| crystal | space group | functional | remark | net spin moment [μB/atom] | experiment |
|---|---|---|---|---|---|
| CoB (cobalt monoboride) | Cmcm | r2SCAN | the magnetic order is undecided | 0.00 | - |
| La2Co7 | R-3m | r2SCAN | - | 1.07 | La2Co7 (P63/mmc): saturation moment per atom 0.733 μB |
| AlTi3GeSi4 | I41/amd | r2SCAN | - | 0.00 | - |
| Rh2Mg4Te7 | P63/mmc | r2SCAN | - | 0.00 | - |
| Ga4Ge3O12 | C2/m | HSE06 | - | 0.00 | - |
| Hf3SeS | P4/nmm | r²SCAN+D4 | - | 0.00 | - |
| LaYC2As | P4/mmm | r2SCAN | - | 0.00 | - |
| In15EuTe7Se16I | P1 | r²SCANh | - | 0.17 | - |
| Mg3SiO | P4/mbm | r²SCAN+rVV10 | - | 0.00 | - |
| In2Se5 | C2/m | r²SCAN+rVV10 | - | 0.00 | - |
| Hf4CaO9 | I-4 | r2SCAN | - | 0.00 | - |
| Sr2MgIn3 | Fmmm | r²SCAN+rVV10 | - | 0.00 | - |